diamond cubic Si, nickel at an interstitial site, most stable configuration on the diffusion path by HSE06 (remark: a rival form or path lies close; the same calculation in r2SCAN missed its lab check) -> lowest eigenvalue of the elastic dipole tensor in charge state 0 (positive for lattice expansion) 2.3 eV, intermediate eigenvalue of the elastic dipole tensor in charge state 0 (positive for lattice expansion) 2.3 eV, largest principal value of the elastic dipole tensor in charge state 0 (positive for lattice expansion) 4.1 eV
3C-SiC in F-43m, interstitial C, in its lowest form at each charge by HSE06 (remark: not checked against measurements) -> lowest of the three principal elastic dipole components, charge +2, Fermi level pinned to the VBM (positive = lattice dilation) 14.0 eV, intermediate principal value of the elastic dipole tensor (positive = expansive) for charge state +2, Fermi level at the VBM 14.0 eV, elastic dipole tensor, max. principal value (q = +2, E_F at VBM, > 0 for expansion) 20.5 eV
ferroelectric orthorhombic HfO₂, fluorine at an interstitial site, most stable configuration on the diffusion path by PBEsol (remark: not checked against measurements) -> lowest of the three principal elastic dipole components, charge -1, Fermi level pinned to the VBM (positive = lattice dilation) 2.1 eV, intermediate principal value of the elastic dipole tensor (positive = expansive) for charge state -1, Fermi level at the VBM 6.9 eV, elastic dipole tensor, max. principal value (q = -1, E_F at VBM, > 0 for expansion) 16.1 eV
sapphire (Al₂O₃), pair made of nitrogen on the oxygen site and an oxygen monovacancy, most stable configuration on the diffusion path by HSE06 (remark: a rival form or path lies close; not checked against measurements) -> lowest of the three principal elastic dipole components, charge +1, Fermi level pinned to the VBM (positive = lattice dilation) 0.7 eV, intermediate principal value of the elastic dipole tensor (positive = expansive) for charge state +1, Fermi level at the VBM 6.7 eV, elastic dipole tensor, max. principal value (q = +1, E_F at VBM, > 0 for expansion) 15.1 eV